lanthanum tantalate (LaTaO4) (space group Cmc21, orthorhombic), C-for-O substitution (C_O) (site 3 of 4), 1 in every 16 substituted by HSE06 (remark: doubtful: it includes the strain energy of another functional's geometry) → energy of substitution 8.89 eV
MgScAu2 (space group P63/mmc), neutral Mg vacancy, 32-atom cell by v2-sregTM → D(E) averaged from about 0.4 eV below to about 0.4 eV above E_F 0.586 states/eV per atom
Mo4SSe4Te3 (space group Cm, monoclinic), neutral Se vacancy (V_Se) (site 2 of 4), supercell size: 24 atoms, reference: pure elements by r2SCAN+rVV10 → E_f 3.51 eV
Au2BaSiSe4 (space group I222, orthorhombic) by PET-OMAD-S (machine-learned potential) → cell volume per atom 26.4 Å^3/atom
9R-BaRuO3 (space group R-3m), Rb substituting for Ba (site 2 of 2), 1 in 6 by r2SCAN → a 5.768 Å, lattice parameter c 21.48 Å, ⟨d⟩ from the doped site to its 12 NNs 2.956 Å, volume change per atom 0.224 %
SiP (space group P-3m1), In substituting for Si, 1 in 18 by r2SCAN+D3(BJ) → a 3.561 Å, lattice parameter c 7.367 Å, ⟨d⟩ from the doped site to its 4 NNs 2.491 Å, volume change per atom -1.130 %
ordered Hg0.6Zn0.4Te (space group Imm2, orthorhombic) by HSE12 → calculated bandgap 0.93 eV
Ti3Sn (space group Pm-3m) by HSE06 → D(E) averaged from about 0.4 eV below to about 0.4 eV above E_F 0.896 states/eV per atom